Calculated properties

* MoHf2C3 (P63mc), +4.5% uniaxial strain along [11-20]: PBEsol cell parameter a 3.511 angstrom, unit-cell parameter c 15.43 angstrom, ρ 9.500 g/cm3, average nearest-neighbor distance ⟨dNN⟩ 2.052 angstrom, d_min(Hf–first shell) 2.122 angstrom, longest Hf–X distance (X = first-shell neighbor) 2.287 angstrom